DFT results

crystal, system, method, remark, ¹⁷O quadrupolar coupling constant C_Q [MHz]
a-InGaZnO4 (cooling rate 270 K/ps), "O atom (bonded to 1 In, 1 Ga and 2 Zn at 1.86 to 2.22 Å), defect-free, quenched sample 6", HSE06 on r²SCAN geometries, such values missed their lab check; a learned potential made the glass, 4.04